Simulation summary

transition-state theory on optB88-vdW//r2SCAN+rVV10 (no better than guessing on published processes) gives the initial uptake of tetrakis(dimethylamido)hafnium after the inhibitor bis(dimethylamino)dimethylsilane (100 Pa; a full layer wherever it stays) on Co(0001) (clean) vs. a-HfO2 (6.7 OH nm⁻²) (at 10 Pa precursor) (remark: r2SCAN+rVV10 missed its lab check on sticking probabilities; first steps on ideal surfaces, not a film's selectivity; one patch of a glass that a learned potential made; the limits are for a further step that takes 1 s or no time; this approach missed its lab check on selectivity; uptake on Co(0001) may be too high; uptake on HfO2 is rough) a minimum log10 ratio of the uptake rate on Co(0001) to that on HfO2 at 150 °C of 7.1 and an upper bound of log_10(r_Co(0001)/r_HfO2), r = uptake rate, at 150 °C of 14.0.